tetragonal ZrFe2BaO6 in P4/mmm was studied in GGA-PBEsol, where its lattice constant a equals 3.769 Å, its lattice constant c equals 7.500 Å, its density equals 6.798 g/cm³ and its mean distance to the nearest neighbour equals 2.018 Å.

rhombohedral Nb5ZrC6 in R32 (under 3 GPa pressure) was studied in rSCAN (remark: doubtful: the average over energy may be far from the value at the Fermi level itself, and can even change the other way), where its density of states within about 0.4 eV of the Fermi level equals 0.685 states/eV per atom.

Within GGA-PBE, ScGaN2 in P3m1 (on the lattice of InGaN2) is found to have a bulk modulus of 119 GPa.

Within HSE06@PBE, HfSiC2 in P3m1 (+1.5% biaxial strain in the (0001) plane) is found to have a calculated smallest direct gap of 1.700 eV.